First-principles data

With rev-vdW-DF2, we obtain for the reaction SiN(CH3)2* + H* → HN(CH3)2* + Si* on Si/Ti-terminated C54-TiSi2(131) (axes a < b < c) (remark: not checked against measurements) a reaction energy relative to isolated adsorbed species, without coadsorbate interactions of -0.16 eV.